crystal; space group; method; volume per atom [Å3/atom]
orthorhombic N8 Nb7 Ti1; Pmmm, #47; GGA-PBEsol; 10.4